Mo4SSe3Te4 (space group Pm), [010] axis strained uniaxially by -1.6% by HSE06@PBE -> calculated lowest direct band-gap energy E_dir 1.350 eV
Co3Mn5Pt2 (space group P4/mmm) by rev-vdW-DF2 (remark: doubtful: it includes the strain energy of another functional's geometry) -> ΔE_f -0.07 eV atom⁻¹
Dy3Ru4Ni3Ga4 (space group Immm) by PBE -> a 4.068 Å, b 9.206 Å, unit-cell parameter c 12.46 Å
Mn2SeTe (space group R3m), magnetic ordering: ferromagnetic by PBEsol (remark: doubtful) -> density of states within about 0.4 eV of the Fermi energy 0.527 states/eV per atom, spin polarisation in the vicinity of the Fermi level -31.48 %